Q: What does r2SCAN give for TlPO3 in #114?
A: The E_f is -1.99 eV per atom.